Calculated properties

Crystal; Case; Functional; Result
initially clean Ge(100)-p(2×2) (asymmetric dimers) with 3.1 HCl/nm² added; recoil ejection of H from the surface, T = 0 K, cell area A = 1.28 nm², E_recoil = 3.32 eV, outward and ⊥ surface, H bound to 1 surface Ge, height −0.52 Å relative to the topmost atom, single trajectory; r2SCAN molecular dynamics; "normal kinetic energy of the H atom at 2.27 fs 2.26 eV; normal kinetic energy of the H atom at 5.33 fs 0.97 eV; normal kinetic energy of the H atom at 9.97 fs 0.41 eV; normal kinetic energy of the H atom at 16.59 fs 0.20 eV"
silicon (100)-(2×1) whose dimers each carry one OH and one hydrogen, with all OH on one side of the row; recoil ejection of H from the surface, T = 0 K, cell area A = 1.18 nm², E_recoil = 3.692 eV, outward and ⊥ surface, H bound to 1 surface Si, height −0.64 Å relative to the topmost atom, single trajectory; r2SCAN molecular dynamics; "normal kinetic energy of the H atom at 2.14 fs 2.61 eV; normal kinetic energy of the H atom at 4.92 fs 1.23 eV; normal kinetic energy of the H atom at 9.04 fs 0.55 eV; normal kinetic energy of the H atom at 14.85 fs 0.28 eV"